DFT results

compound & system & theory & remark & result \\
\hline
gas-phase reaction HfCl4(NH2Me) → HfCl4 + MeNH2 & - & r2SCAN-D4//PBE0-D3(BJ) & not checked against measurements & bond dissociation enthalpy at 298 K 103.5 kJ/mol \\
HfF4 adsorbate on non-crystalline HfO2 with an areal density of 6.7 OH groups per nm² & 0.84 intact molecules per nm² & ωB97M-V//r2SCAN+rVV10 & not checked against measurements; one small patch, and a learned potential made the glass & adsorption energy, negative when adsorption is favourable -3.54 eV \\